DFT results

Q: What does LAK + defect scattering theory give for Al_Mo in monoclinic Al8Mo3 in C2/m, #12 (the 4i Mo site, cell with β = 101°) (remark: not checked against measurements; only the initial slope, as a whole at.% may add far less; may not be converged with the cell's size)?
A: The average residual resistivity per at.% over crystal directions, dilute limit is 5470 μΩ cm per at.%.